Simulation summary

Formula & Symmetry & System & Method & Remark & Defect formation energy [eV] \\
\hline
Si$_4$CGe$_3$ & #38 & neutral $\mathrm{Va_{Ge}}$ (site 2 of 2), 32 atoms per supercell, pure elements as reference & PET-MAD-S 1.6 (machine-learned potential) & - & 1.44 \\
Ge$_2$SiC$_3$ & #8 & neutral $\mathrm{H_{i}}$, 36 atoms per supercell, pure elements as reference & PBE+D3(BJ) & doubtful: it includes the strain energy of another functional's geometry & 1.71 \\
RuAl$_2$B$_6$ & #166 & neutral $\mathrm{Va_{Al}}$, 36 atoms per supercell, pure elements as reference & DFT-PBE & - & -1.57 \\
AlN (aluminum nitride) & - & neutral $\mathrm{N_{i}}$, Al-rich limit, 36-atom supercell & PBE+D3(BJ) & doubtful: it includes the strain energy of another functional's geometry & 7.48 \\
WSeS (tungsten sulfoselenide) & #187 & neutral $\mathrm{Va_{W}}$ (next to 6 Se), 24 atoms per supercell, pure elements as reference & PBE+D3(BJ) & - & 4.75 \\
Ba$_2$CaPbNb$_4$O$_{12}$ & #69 & neutral $\mathrm{Pb_{Ba}}$, 40 atoms per supercell, pure elements as reference & PET-OMAD-S (machine-learned potential) & - & 4.32 \\
TiSn$_2$SSe$_5$ & #156 & neutral $\mathrm{Va_{Ti}}$, 36 atoms per supercell, pure elements as reference & SevenNet-l3i5+D3(BJ) (machine-learned potential) & - & 5.30 \\
4H-silicon carbide & - & neutral $\mathrm{F_{i}}$, C-rich limit, 32-atom supercell & PET-MAD-S 1.6 (machine-learned potential) & - & 1.20 \\
Nb2MnCoSb2 & R3m & neutral Nb vacancy (10-fold site), 24-atom cell, from the pure elements & DFT-PBE & - & 2.46 \\
ordered Pt$_2$Ge$_{1.5}$Si$_{1.5}$ & #187 & neutral $\mathrm{Va_{Ge}}$ (7-fold site), 30 atoms per supercell, pure elements as reference & DFT-PBE & - & 0.65 \\
GaS (gallium(II) sulfide) & - & neutral $\mathrm{Va_{Ga}}$ in a sheet, Ga-rich limit, 36-atom supercell & SevenNet-l3i5 (machine-learned potential) & - & 2.82 \\
Ga$_2$AlSb$_3$ & #156 & neutral $\mathrm{Al_{Sb}}$ (next to 3 Al and 1 Ga), 24 atoms per supercell, pure elements as reference & DFT-PBE & doubtful & 1.91 \\
α-lithium gallate & #166 & neutral $\mathrm{Va_{Li}}$, 28 atoms per supercell, pure elements as reference & SevenNet-l3i5 (machine-learned potential) & - & 4.47 \\
TaWS$_4$ & #187 & neutral $\mathrm{F_{i}}$, 24 atoms per supercell, pure elements as reference & WC & doubtful: it includes the strain energy of another functional's geometry & -0.66 \\
Sr$_2$BN$_2$Br & #166 & neutral $\mathrm{Va_{Sr}}$, 24 atoms per supercell, pure elements as reference & DFT-r2SCAN & doubtful: it includes the strain energy of another functional's geometry & 6.80 \\
NbPO5 & P4/nmm & neutral O interstitial, 28-atom cell, from the pure elements & optB88-vdW & doubtful: it includes the strain energy of another functional's geometry & 1.54 \\
Ge$_7$Si$_5$ & #1 & neutral $\mathrm{Va_{Si}}$ (next to 4 Ge), Ge-rich limit, 36-atom supercell & SevenNet-0 (machine-learned potential) & - & 1.25 \\
MgZn5S3Se3 & P3m1 & neutral Se vacancy (site 3 of 3), 36-atom cell, from the pure elements & PBEsol+D3(BJ) & doubtful: it includes the strain energy of another functional's geometry & 3.81 \\
ordered Ge$_{0.2}$Si$_{0.8}$ & #8 & neutral $\mathrm{Va_{Ge}}$ (site 2 of 2), Ge-rich limit, 30-atom supercell & SevenNet-0 (machine-learned potential) & - & 2.30 \\
orthorhombic barium titanate & - & neutral $\mathrm{Va_{O}}$ (next to 1 Ti), 30 atoms per supercell, pure elements as reference & MACE-MPA-0 (machine-learned potential) & - & 4.96 \\
W$_3$MoS$_4$Te$_4$ & #6 & neutral $\mathrm{Va_{W}}$ (next to 2 Mo, 1 S and 5 Te), 24 atoms per supercell, pure elements as reference & PET-OMat-S (machine-learned potential) & doubtful: it includes the strain energy of another functional's geometry & 1.70 \\
Hf$_2$NbCN$_2$ & #156 & neutral $\mathrm{Va_{C}}$, 24 atoms per supercell, pure elements as reference & DFT-r2SCAN & - & 1.90 \\
Si$_2$GeN$_4$ & #11 & neutral $\mathrm{Ge_{i}}$, 28 atoms per supercell, pure elements as reference & DFT-PBEsol & - & 5.13 \\
CsOs2O6 & I41/amd & neutral Cs vacancy, 36-atom cell, from the pure elements & DFT-PBE & doubtful: it includes the strain energy of another functional's geometry & 3.93 \\
Si3C & P3m1 & neutral Si vacancy (site 8 of 9), 36-atom cell, C-rich & DFT-PBEsol & - & -0.79 \\
Li$_2$VAlO$_4$ & #10 & neutral $\mathrm{H_{i}}$, 32 atoms per supercell, pure elements as reference & DFT-PBE & - & 1.59 \\
TaWMo$_2$Se$_8$ & #25 & neutral $\mathrm{Va_{Se}}$ (next to 2 Mo and 1 Ta), 24 atoms per supercell, pure elements as reference & PBE+D3(BJ) & - & 2.91 \\
Sb2Te3 & Pnma & neutral Sb interstitial, 40-atom cell, Sb-rich & r2SCAN+rVV10 & doubtful: it includes the strain energy of another functional's geometry & 2.08 \\
GePb$_2$ & #119 & neutral $\mathrm{Va_{Pb}}$ (next to 4 Ge), Pb-rich limit, 30-atom supercell & DFT-PBEsol & doubtful: it includes the strain energy of another functional's geometry & 1.58 \\
NbMoS2Se2 & P-6m2 & neutral Se vacancy, 24-atom cell, from the pure elements & DFT (LDA) & doubtful: it includes the strain energy of another functional's geometry & 3.25 \\
MgZnTe2 & P3m1 & neutral Zn vacancy, 36-atom cell, from the pure elements & PW91 & doubtful: it includes the strain energy of another functional's geometry & 2.28 \\
Hf$_3$ZrSe$_6$Te$_2$ & #6 & neutral $\mathrm{Va_{Se}}$ (site 5 of 6), 24 atoms per supercell, pure elements as reference & DFT-r2SCAN & doubtful: it includes the strain energy of another functional's geometry & 3.94 \\